Simulation summary

In₂Ga₇AlAs₁₀ [P1, No. 1] by G0W0 with spin-orbit coupling → calculated E_gap 1.3 eV
ordered Mg₀.₅Zn₀.₅O [Pna2₁, No. 33] by HSE06 → calculated E_gap 3.9 eV [expt.: Mg0.5Zn0.5O (alloy): band gap = 4.5 eV (film)]